DFT results

harmonic transition-state theory on RPBE//rev-vdW-DF2 run on the reaction Rh(cyclo[CH2CH2CHCHCH2CHCHCH])* → Rh* + cyclo[CH2CH2CHCHCH2CHCHCH]* on Rh(100) (remark: DFT didn't follow the whole path) finished: 200 °C forward rate constant, log10(k/s⁻¹) = -1.1, 300 °C forward rate constant, log10(k/s⁻¹) = 1.2, 400 °C forward rate constant, log10(k/s⁻¹) = 2.8, log₁₀(k_−1/s⁻¹), reverse step, per site with θ = 1 for each reacting adsorbate, T = 300 °C = 1.1
harmonic transition-state theory on RPBE//rev-vdW-DF2 run on Langmuir–Hinshelwood step acac(ad) + O(ad) → CH₃C(O)CHC(CH₂)O(ad) + OH(ad) on Ir(100), acac: acetylacetonate finished: lg(k_f/s⁻¹) at 200 °C, site-normalised, unit coverages = 3.8, lg(k_f/s⁻¹) at 300 °C, site-normalised, unit coverages = 5.3, lg(k_f/s⁻¹) at 400 °C, site-normalised, unit coverages = 6.3, log₁₀(k_−1/s⁻¹), reverse step, per site with θ = 1 for each reacting adsorbate, T = 300 °C = 4.4
harmonic transition-state theory on rev-vdW-DF2 run on the reaction N2H4* → 2 NH2* on Mo(321) precovered with 2.4 (Cp) per nm², 1.67 nm² cell (remark: this method missed its lab check on clean surfaces' barriers; the layer has a lower arrangement that the search missed) finished: 200 °C forward rate constant, log10(k/s⁻¹) = 10.1, 300 °C forward rate constant, log10(k/s⁻¹) = 10.6, 400 °C forward rate constant, log10(k/s⁻¹) = 11.1